DFT results

formula, space group, method, average bond length from Lu to its 6 closest atoms [Å]
Lu3S4, C2/m, r2SCAN, 2.678